Calculated properties

m-hafnium(IV) oxide, W incorporated on the Hf sublattice (WHf), charge -2, spin 1, about C1 symmetry, nucleus: Hf with 7 O at 2.04 to 2.32 Å, 2.87 Å from the atom with the most spin by HSE06 (remark: hardly checked against measurements for such a metal; this charge is never the stable one; the isotropic part lacks core polarization) => ¹⁷⁷Hf isotropic hyperfine parameter a_iso -19.3 MHz, ¹⁷⁷Hf dipolar HFC A_dip (A∥ = A_iso + 2A_dip) -1.12 MHz
HfSiO4 (hafnium(IV) silicate) (I41/amd, tetragonal), O vacancy (VO), charge -1, spin 1/2, about Cs symmetry, nucleus: Hf with 7 O at 2.11 to 2.26 Å, 3.36 Å from the atom with the most spin by r²SCAN on HSE06 geometries (remark: hardly checked against measurements for such a metal; this charge is never the stable one; the orbital term is left out, and may be large; the isotropic part lacks core polarization) => ¹⁷⁷Hf isotropic hyperfine parameter a_iso 72.4 MHz, ¹⁷⁷Hf dipolar HFC A_dip (A∥ = A_iso + 2A_dip) 8.02 MHz
ordered Hf0.5Zr0.5O2 (Pc, monoclinic), oxygen–zirconium divacancy (VO–VZr), polar orthorhombic phase, Hf and Zr in alternate (001) planes, charge -3, spin 1/2, on the O site with 1 Hf and 2 Zr at a mean 2.11 Å, about C1 symmetry, nucleus: Hf with 6 O at 2.02 to 2.22 Å, 3.53 Å from the atom with the most spin by HSE06 (remark: the isotropic part lacks core polarization) => ¹⁷⁷Hf isotropic hyperfine parameter a_iso 192 MHz, ¹⁷⁷Hf dipolar HFC A_dip (A∥ = A_iso + 2A_dip) 9.78 MHz